First-principles data

[r2SCAN+rVV10] tetragonal (P4mm) PbTiO3(001) sandwiched between RuO2-terminated SrRuO3(001) electrodes under short-circuit conditions, 21 cation planes thick, ending in PbO, cubic perovskite SrRuO3 strained to fit the film, abrupt single-domain model, planes counted from the interface that the polarization points away from (remark: not checked against measurements): average Bader charge of the cations in cation plane 19 = 1.43 e, average Bader charge of the cations in cation plane 20 = 2.29 e, average Bader charge of the cations in cation plane 21 = 1.43 e